First-principles data

[rev-vdW-DF2] dissociation of adsorbed Al(Me-amd)(C2H5)2 into adsorbed Al(C2H5)2 and adsorbed Me-amd on the Al/Sc-terminated (111) surface of Al3Sc, Me-amd: N,N'-dimethylacetamidinate (remark: this method puts whole depositions too far uphill): reaction energy relative to isolated adsorbed species, without coadsorbate interactions = -0.28 eV
[RPBE//rev-vdW-DF2] surface reaction Al(CH3)BrCl(a) → AlBrCl(a) + CH3(a) over Al-terminated TiAl(110) (γ phase) (remark: this method puts whole depositions too far uphill): reaction energy relative to isolated adsorbed species, without coadsorbate interactions = 0.20 eV
[optB88-vdW//rev-vdW-DF2] the reaction Zn(C2H5)(acac)* → Zn(acac)* + C2H5* on Ru(0001), acac: acetylacetonate (remark: this method puts whole depositions too far uphill): reaction energy relative to isolated adsorbed species, without coadsorbate interactions = -0.17 eV
[rev-vdW-DF2] the reaction CH2CO* → CH2C* + O* on Mo(321) (remark: not checked against measurements): reaction energy relative to isolated adsorbed species, without coadsorbate interactions = -1.61 eV
[optB88-vdW//rev-vdW-DF2] reaction Al(CH3CH(CH2)CH3)(acac)* → Al(CH3CH(CH2)CH3)* + acac* on Al-terminated θ-CuAl2(001), acac: acetylacetonate (remark: this method puts whole depositions too far uphill; the surface itself rearranges): reaction energy relative to isolated adsorbed species, without coadsorbate interactions = 0.62 eV
[rev-vdW-DF2//r2SCAN+rVV10] otherwise H-covered 4H-SiC(000-1) with bilayer steps, reaction C2H4(g) → C2H4* (addition to dangling bonds; one C atom bonds to the bare site) at a bare Si atom at a step's edge, a neighbouring Si bears H, 2.62 nm² cell (remark: not checked against measurements): energy of reaction, from isolated reactants to product = -0.78 eV
[optB88-vdW//rev-vdW-DF2] reaction AlI3* + NiCl2* → AlClI3* + NiCl* on the Al/Ni-terminated NiAl(110) surface (remark: this method puts whole depositions too far uphill; an adsorbate has partly split): reaction energy relative to isolated adsorbed species, without coadsorbate interactions = -0.22 eV
[rev-vdW-DF2] the reaction Al(N(CH3)2)(EtCp)* → Al(EtCp)* + N(CH3)2* on Al/Co-terminated CoAl(110) (remark: this method puts whole depositions too far uphill): reaction energy relative to isolated adsorbed species, without coadsorbate interactions = 0.13 eV
[r2SCAN+rVV10//rev-vdW-DF2] the reaction Al(N(CH3)2)3Cl* → Al(N(CH3)2)3* + Cl* on Al/Rh-terminated RhAl(110) (remark: this method puts whole depositions too far uphill): reaction energy relative to isolated adsorbed species, without coadsorbate interactions = -0.12 eV
[rev-vdW-DF2] the reaction SiHCl2* → SiHCl* + Cl* on Si-terminated ZrSi2(021) (axes c < a < b) (remark: not checked against measurements): reaction energy relative to isolated adsorbed species, without coadsorbate interactions = -0.60 eV
[r2SCAN+rVV10] amorphous SiO2 with a methylated surface, used as a model of SiOCH, having 2.8 Si-CH3 and 1.4 OH per square nanometer, reaction O-H* + GeCl4 → O-GeCl3* + HCl, 1.45 nm² cell (remark: not checked against measurements; one patch of a glass that a learned potential made; the slab may have a lower form): ΔE_rxn (separated reactants → adsorbed products) = -0.26 eV, energy of the separated products relative to the separated reactants = 0.03 eV, by-product desorption energy = 0.29 eV
[optB88-vdW//rev-vdW-DF2] fragmentation of adsorbed Mo(CO)4 into Mo(CO)3 and CO adspecies on Si-terminated Mo3Si(110) (remark: this method puts whole depositions too far uphill): reaction energy relative to isolated adsorbed species, without coadsorbate interactions = -0.74 eV
[HSE06-D3(BJ)//r2SCAN+rVV10] a-HfO2 with a surface OH coverage of 6.7 per nm², reaction SiMe2(tBu)(NMe2) → SiMe2(tBu)* + NMe2* (with further changes of bonds; SiMe2(tBu)(NMe2) = (tert-butyl)(dimethylamino)dimethylsilane), 1.19 nm² cell (remark: not checked against measurements; one patch of a glass that a learned potential made; other bonds change too): ΔE_rxn (separated reactants → adsorbed products) = -2.42 eV
[RPBE//r2SCAN+rVV10] Si(001)-(2×1):H surface with SB steps of the nonrebonded type, bare only at the reaction site, reaction Cl* + H* → HCl(g) (recombinative desorption) at two neighbouring atoms of a step's edge (Ge-Cl and Ge-H), 4.73 nm² cell (remark: not checked against measurements; a state with two lone dangling bonds may have a lower, spin-polarized form; its electronic state is in doubt): overall reaction energy, products separated = 1.79 eV, product desorption energy = -0.06 eV
[RPBE//rev-vdW-DF2] HCl* + O* → OH* + Cl* on W(110) (remark: not checked against measurements): reaction energy relative to isolated adsorbed species, without coadsorbate interactions = -0.88 eV
[rev-vdW-DF2] C2H5* → CH3CH* + H* on the Mo/Si-terminated (110) surface of tetragonal MoSi2 (remark: not checked against measurements): reaction energy relative to isolated adsorbed species, without coadsorbate interactions = -0.09 eV
[HSE06-D3(BJ)//r2SCAN+rVV10] clean Si(001)-2×1, with its top layer of Ge, reaction C (adatom) + Ge (top layer) → C (top layer) + Ge (adatom) (an adatom's exchange into the top layer), 2.36 nm² cell (remark: not checked against measurements): E_rxn = -1.38 eV, reaction energy for forming the product at the most favorable site found = -1.60 eV
[RPBE//rev-vdW-DF2] NCHO(a) → NCO(a) + H(a) on the Cu(111) facet (remark: not checked against measurements): reaction energy relative to isolated adsorbed species, without coadsorbate interactions = -0.65 eV
[optB88-vdW//rev-vdW-DF2] surface reaction NH_ad → H_ad + N_ad on Rh(111) in the presence of 7.9 coadsorbed NH per nm², 1.01 nm² cell (remark: not checked against measurements): reaction energy relative to isolated adsorbed species, without coadsorbate interactions = 0.35 eV
[r2SCAN+rVV10//rev-vdW-DF2] conversion of Ti(N(CH3)2) to Ti plus N(CH3)2 (all adsorbed) on an Al3Ti(110) slab terminated by Al atoms (remark: this method puts whole depositions too far uphill; the program warned about an electronic state): reaction energy relative to isolated adsorbed species, without coadsorbate interactions = 0.47 eV
[HSE06-D3(BJ)//r2SCAN+rVV10 with a ωB97M-V cluster correction] Si(100)-(2×1), with one H on each dimer atom, etch step H(g) → H (on the site's own Si), with the surface's Ge-Si (the named bond) parted (the first reaction of H• near the Si-Ge back bond of (*Ge)(*Si)(*SiH)SiH; Ge in place of one of the site's Si neighbours), 1.18 nm² cell (remark: not checked against measurements): reaction energy referenced to the separated reactants = -1.14 eV
[r2SCAN+rVV10] Pt(111) with its terrace covered by 3.7 O per nm², etch step *PtO + *O → PtO2(g) (the Pt is an adatom, and takes O from the terrace), 1.07 nm² cell (remark: not checked against measurements; its electronic state is in doubt): energy of reaction with the products at infinite separation = 2.36 eV
[ωB97M-V//r2SCAN+rVV10] a-Al2O3 with a surface OH coverage of 7.2 per nm², reaction C2H5S* + H* → EtSH at a full inhibitor layer of ethanethiol (bound by EtSH + OH* → C2H5S* + H2O; 4.5 per nm²), 1.11 nm² cell (remark: r2SCAN+rVV10 missed its lab check on layers' densities and losses; one patch of a glass that a learned potential made; the slab has a lower form): ΔE_rxn (adsorbed products) = 0.75 eV, E_rxn, separated final state = 1.92 eV, by-product desorption energy = 1.18 eV
[RPBE//rev-vdW-DF2] reaction HCl* → Cl* + H* on Si-terminated CoSi2(111) precovered with 2.0 Co(Cp) per nm², 1.49 nm² cell (remark: not checked against measurements): reaction energy relative to isolated adsorbed species, without coadsorbate interactions = -0.90 eV
[rev-vdW-DF2] Al-to-Ir ligand transfer on Al/Ir-terminated IrAl(110) (Al(CH3CH(CH2)CH3)3Cl* + Ir(CO)3* → Al(CH3CH(CH2)CH3)2Cl* + Ir(CH3CH(CH2)CH3)(CO)3*) (remark: this method puts whole depositions too far uphill; a bond is so stretched that an adsorbate may be little more than its pieces; an adsorbate has partly split): reaction energy relative to isolated adsorbed species, without coadsorbate interactions = -1.21 eV
[rev-vdW-DF2//r2SCAN+rVV10] hydroxylated m-ZrO2(-111) with 4.5 bridging OH/nm², reaction O-H* + Ru(tmm)(CO)3 → O-Ru(CO)3(tmm·H)* (Ru(tmm)(CO)3 = tricarbonyl(trimethylenemethane)ruthenium), 1.33 nm² cell (remark: not checked against measurements): ΔE_rxn (separated reactants → adsorbed products) = -0.34 eV
[optB88-vdW//rev-vdW-DF2] SiH3I* dissociation to SiH2I* + H* on the CoSi(100) surface exposing both Co and Si (remark: not checked against measurements): reaction energy relative to isolated adsorbed species, without coadsorbate interactions = -0.10 eV
[rev-vdW-DF2] CHCHCHCHC(a) → CCHCHCHC(a) + H(a) on the Ir(211) facet (remark: not checked against measurements): reaction energy relative to isolated adsorbed species, without coadsorbate interactions = -0.28 eV
[rev-vdW-DF2//r2SCAN+rVV10] otherwise bare GaN(10-10), reaction H* + H* → H2(g) (recombinative desorption) at two bonded surface atoms (Ga-H and N-H), 1.32 nm² cell (remark: not checked against measurements): overall reaction energy, products separated = 1.75 eV, energy of reaction to the adsorbed products (desorption not included) = 1.64 eV, product desorption energy = 0.11 eV
[r2SCAN+rVV10//rev-vdW-DF2] reaction CH3C(a) → CH2C(a) + H(a) on δ-Ni2Si(100), Ni termination, b < a < c axis convention (remark: not checked against measurements): reaction energy relative to isolated adsorbed species, without coadsorbate interactions = 0.10 eV
[HSE06-D3(BJ)//r2SCAN+rVV10] amorphous Ta2O5 with 4.7 OH per nm², reaction Ru(PhEt)(Et-chd) → Ru(PhEt)* + Et-chd (Ru(PhEt)(Et-chd) = (1-ethyl-1,4-cyclohexadiene)(ethylbenzene)ruthenium), 1.27 nm² cell (remark: not checked against measurements; one patch of a glass that a learned potential made; the slab has a lower form): ΔE_rxn (separated reactants → adsorbed products) = 0.18 eV, energy of the separated products relative to the separated reactants = 0.71 eV, by-product desorption energy = 0.53 eV
[optB88-vdW//rev-vdW-DF2] the reaction Ti(N(CH3)2)3(NH3)(Cp)* → Ti(N(CH3)2)3(NH2)(Cp)* + H* on N/Ti-terminated TiN(100) (remark: this method puts whole depositions too far uphill): reaction energy relative to isolated adsorbed species, without coadsorbate interactions = 0.31 eV